the gas-phase dissociative ionization e⁻ + OsO2F → OsOF + O⁺ + 2 e⁻ | ωB97M-V//ωB97X-D3(BJ) (remark: not checked against measurements) | thermochemical onset at 0 K 19.57 eV
electron-impact fragmentation of OsOF gas into the cation OsF⁺ and the atomic anion O⁻ | CCSD(T)//ωB97X-D3(BJ) (remark: not checked against measurements; some of this molecule's thresholds have a large triples correction) | thermochemical onset at 0 K 13.57 eV
dissociative attachment of a free electron to CHF2CN (gas phase, products CHFCN⁻ and F), parent molecule: difluoroacetonitrile | CCSD(T)//ωB97X-D3(BJ) (remark: not checked against measurements) | thermochemical onset at 0 K 3.02 eV
dissociative attachment of a free electron to InHBr (gas phase, products InBr⁻ and H) | CCSD(T)//ωB97X-D3(BJ) (remark: not checked against measurements) | thermochemical onset at 0 K 0.21 eV
gas-phase dissociative electron attachment e⁻ + Se(NH2)(OiPr) → Se(OiPr) + NH2⁻ | CCSD(T)//ωB97X-D3(BJ) (remark: not checked against measurements) | thermochemical onset at 0 K 1.84 eV
gas-phase dissociative ionization e⁻ + GaEt2Cl → GaEtCl + C2H5⁺ + 2 e⁻ | B2GP-PLYP-D3(BJ)//ωB97X-D3(BJ) (remark: not checked against measurements) | thermochemical onset at 0 K 11.00 eV
gas-phase dissociative ionization e⁻ + AlMe(NMe2)2 → AlMe(NMe2) + NMe2⁺ + 2 e⁻ | PBE0-D3(BJ)//ωB97X-D3(BJ) (remark: not checked against measurements; a ground state's spin is unsure; the ion is taken intact, though it has a lower isomer) | thermochemical onset at 0 K 12.37 eV
gas-phase dissociative ionization e⁻ + BCl2(NHMe) → BCl(NHMe)⁺ + Cl + 2 e⁻ | B2GP-PLYP-D3(BJ)//ωB97X-D3(BJ) (remark: not checked against measurements) | thermochemical onset at 0 K 11.68 eV